Simulation summary

[DFT-r2SCAN] GaInPAs (P2), In_As× (site 2 of 2), 24 atoms per supercell: average outward relaxation of the first-neighbor shell around the defect = 0.117 Å, maximum host-atom displacement = 0.196 Å
[DFT (LDA)] Ta3Ir2PdGaAlIn (Pm): density of electronic states g(E) within roughly 0.4 eV on either side of the Fermi level = 0.506 states/eV per atom
[TM] SnGe6S3Te4 (Cm), neutral Ge vacancy (3-fold site), 28-atom cell, from the pure elements (remark: doubtful: it includes the strain energy of another functional's geometry): formation energy = 0.45 eV
[DFT-r2SCAN] Rh₂SrP₂ (I4/mmm), V_Sr×, supercell size: 25 atoms, reference: pure elements: formation energy = 2.57 eV
[r2SCAN+SOC] Sn₄ZnRh₂ (R3̄m), Ag_Zn, 1 of 4 replaced: density of electronic states g(E) within roughly 0.4 eV on either side of the Fermi level = 0.396 states/eV per atom
[DFT (LDA)] K3OBr (P4/mbm), (100) surface, 18.2 Å film: calculated band-gap energy = 0.73 eV
[DFT-HSE06] Zn₃Cd₂MgSe₆ (Cm), Oᵢ×, supercell size: 36 atoms, reference: pure elements (remark: doubtful: it includes the strain energy of another functional's geometry): formation energy = -0.07 eV
[r2SCAN+rVV10] Ti3Co2 (P4/mmm), (110) surface, 4.2 Å film (remark: doubtful): density of electronic states g(E) within roughly 0.2 eV on either side of the Fermi level = 0.818 states/eV per atom, near-E_F spin polarization = 6.80 %, highest spin magnetic moment among all atomic sites = 1.115 μB
[DFT-PBEsol] GaNiNa₂F₇ (Imma), Zn_Na (site 1 of 2), 1 of 8 replaced (remark: not the ground state): ΔE_sub = 3.43 eV
[DD-RSH-CAM] ordered Cd₀.₅Zn₀.₅S (P4̄m2), V_Cd×, 32 atoms per supercell (remark: doubtful): calculated width of the largest electronic gap close to E_F = 2.542 eV, net spin magnetic moment per cell = 0.000 μB, highest spin magnetic moment among all atomic sites = 0.075 μB
[rVV10] NiPSe₃ (nickel phosphorus triselenide) (C2/m), atomically thin sheet, 1-layer (remark: not the ground state): cleavage energy = 0.37 J/m²
[DFT-r2SCAN] In₄AgAu (P4/mmm), (101) surface plane, slab thickness = 15.1 Å: work function Φ = 4.10 eV
[rVV10] SnHf₂SSe₅ (P3m1), V_Se× (site 2 of 5), 36 atoms per supercell (remark: doubtful: the moment doesn't fit the electron count, so bands are partly filled on this k-mesh): net spin magnetic moment per cell = 1.111 μB, highest spin magnetic moment among all atomic sites = 0.135 μB
[DFT-PBEsol] Tl2MnBr6 (Fm-3m): G_VRH = 8.77 GPa, Hill Young's modulus E_H = 23.11 GPa, c11 = 28.54 GPa, c12 = 17.27 GPa, c44 = 11.80 GPa, highest spin magnetic moment among all atomic sites = 2.903 μB
[DFT-PBEsol] GaFe₄Ti₅ (P4/mmm), V_Ga×, 40 atoms per supercell: average outward relaxation of the first-neighbor shell around the defect = -0.060 Å, maximum host-atom displacement = 0.099 Å
[DFT-HSE06] Cu₂ScLaO₄ (C2/m): calculated band-gap energy = 3.60 eV
[MS-PBEl] RuNi3Ge2 (Pmc21) (remark: doubtful: it includes the strain energy of another functional's geometry): ΔH_f = -0.31 eV per atom
[DFT-PBEsol] Al₈Mn₅ (R3m): density of electronic states g(E) within roughly 0.4 eV on either side of the Fermi level = 0.689 states/eV per atom, near-E_F spin polarization = -9.85 %, highest spin magnetic moment among all atomic sites = 0.862 μB
[rVV10] RhPCl₂ (P3m1): direction-averaged hole mass m_h (harmonic mean) = 1.277 mₑ, G_VRH = 19.29 GPa, Hill Young's modulus E_H = 50.32 GPa, c11 = 107.7 GPa, c12 = 37.90 GPa
[TM] Bi₅GaBa₂ (I4mm), Sn_Bi (12-fold site), 1 of 20 replaced (remark: doubtful: it includes the strain energy of another functional's geometry): ΔE_sub = -0.14 eV
[DFT-PBEsol] CuRuSr₂O₆ (I4/m), (100) surface plane, slab thickness = 10.5 Å: surface energy γ = 0.88 J/m²
[DFT-r2SCAN] NiCaO₃ (I4/mcm), (100) surface plane, slab thickness = 7.6 Å: net magnetization = 0.26 μB/atom
[vdW-DF2] PbThI₆ (P3̄1c), S_I, 1 of 24 replaced (remark: doubtful: it includes the strain energy of another functional's geometry): ΔE_sub = 1.59 eV
[LAK] YMg₃ (Pm3̄m), V_Y×, 32 atoms per supercell (remark: doubtful): density of electronic states g(E) within roughly 0.4 eV on either side of the Fermi level = 0.673 states/eV per atom